DFT results

Calculations on AsH3 on clean NiSi(010) (Pnma setting, b the shortest axis) (associative (non-dissociative) adsorption at 0.89 nm⁻²) with rev-vdW-DF2 (remark: may include a relaxation of the slab itself; the thin slab distorts; the surface is metastable, as it has a lower form; at best metastable, as a reacted form is lower in r2SCAN+rVV10) yield a minimum As-Ni distance between adsorbate As and surface Ni of 2.35 Å.